First-principles data

SOGGA gives AuCuGa2Se4 in I-42m a G<sub>Hill</sub> of 21.63 GPa, a Hill Young's modulus E<sub>H</sub> of 58.92 GPa, a C<sub>11</sub> of 89.03 GPa, a C<sub>12</sub> of 60.48 GPa, a C<sub>13</sub> of 62.13 GPa and a C<sub>33</sub> of 91.26 GPa. r2SCAN+rVV10 gives monoclinic VGaO<sub>4</sub> in C2/m (remark: doubtful) an effective mass of electrons of 1.86 m0. HSE gives orthorhombic CdPbS<sub>2</sub> in Pmn2<sub>1</sub> (at 1 GPa) a calculated direct gap E<sub>g</sub>,dir of 1.345 eV. BEEF-vdW gives rhombohedral AlScN<sub>2</sub> in R3m (+1% biaxial strain in the (0001) plane) (remark: without LO-TO splitting) a maximum zone-center phonon frequency (no LO-TO splitting) of 669 cm⁻¹.